When Ge substituting for In in a sheet of InSiTe3 (1 in 6) is calculated with GGA-PBEsol (remark: doubtful), the total spin magnetic moment of the cell is 0.498 Bohr magnetons and the highest spin moment of any atom is 0.044 Bohr magnetons.
When In₃Au₂Sb₅ in C2/m, No. 12 is calculated with TM, the D(E) averaged from about 0.4 eV below to about 0.4 eV above EF is 0.529 states/eV per atom.
When the Y₅CuGa₄(110) surface in P4/mmm, No. 123 (t_film = 9.8 Å) is calculated with r²SCAN, the mean NN distance is 2.973 angstrom, the distance between the top and bottom atomic planes of the slab is 7.848 angstrom and the separation of the closest pair of atoms is 2.775 angstrom.
When ordered Cs₀.₅Rb₁.₅CuAs in Pm, No. 6 is calculated with PBEsol+U, the calculated width of the largest electronic gap close to EF is 0.857 eV and the calculated ε(lowest unoccupied) − ε(highest occupied) is 0.857 eV.
We ran TM on the Na₄SnSe₄(001) surface in P4̄2₁c, No. 114 (t_film = 14.5 Å) and found that its IP is 5.7 eV.
When the (100) surface of Ru2CuAl6 in C2/m (4.2 Å film) is calculated with r²SCAN, the D(E) averaged from about 0.2 eV below to about 0.2 eV above EF is 0.434 states/eV per atom.
When Ni3Co2Pt in Pm is calculated with BEEF-vdW (remark: doubtful: it includes the strain energy of another functional's geometry), the ΔEf is 0.0 eV/atom.
When Fe₄Pt₄Pd₂MnNi₅ in P2/m, No. 10 is calculated with r²SCAN, the volume is 13 Å³ per atom.
When the (100) surface of RhGeO4 in Cmmm (12.6 Å film) is calculated with r²SCAN, the specific surface energy is 1.1 J/m2.
When NbNi₂Al₅ in C2/m, No. 12 is calculated with BEEF-vdW, the D(E) averaged from about 0.4 eV below to about 0.4 eV above EF is 0.337 states/eV per atom.
When v(Se)⁰ (site 4 of 6) in Cd₅ZnSe₆ in P1, No. 1 (24-site supercell) is calculated with HSE06, the average outward relaxation of the first-neighbor shell around the defect is -0.185 angstrom and the largest host-atom relaxation distance is 0.773 angstrom.
When ordered Mg₀.₂Hg₀.₄Zn₀.₄Te in R3m, No. 160 is calculated with AM05, the electron band mass is 0.04 mₑ.
We ran r²SCAN on SnHg₃S₄ in I4̄2m, No. 121 and found that its harmonic mean of the directional hole effective masses is 0.927 mₑ.
We ran optB86b-vdW on Va(V)⁰ (site 1 of 2) in V₅RhSi₂ in P4̄m2, No. 115 (32-atom cell, μi = μi(pure element)) (remark: doubtful: it includes the strain energy of another functional's geometry) and found that its formation energy E_f is 2.2 eV.
When N(O) (next to 2 La, 1 Lu and 1 Y) in La₃Y₂LuO₉ in P3m1, No. 156 (dopant: N, 3.7%) is calculated with HSE06, the calculated width of the largest electronic gap close to EF is 2.675 eV, the calculated ε(lowest unoccupied) − ε(highest occupied) is 2.675 eV, the total spin magnetic moment of the cell is 1 Bohr magnetons and the highest spin moment of any atom is 0.766 Bohr magnetons.
Experimentally, Mg2Si (Fm-3m) has a band gap of 0.77 eV (antifluorite, 0 K). When Mg₂Si in Fm3̄m, No. 225 is calculated with HSE06, the calculated width of the largest electronic gap close to EF is 0.573 eV and the calculated ε(lowest unoccupied) − ε(highest occupied) is 0.573 eV.